We ran r2SCAN+rVV10 on the (10-10) surface of GaN, capped with one NH2 per top-layer Ga and one H per top-layer N, after uptake of 4.1 HCl per nm² (0.99 nm² cell) (remark: from a provisional projection) and found that its mean H-N ICOHP (added H bonded to 1 N) is -8.56 eV and its mean H-N bond order ICOBI (added H bonded to 1 N) is 0.77.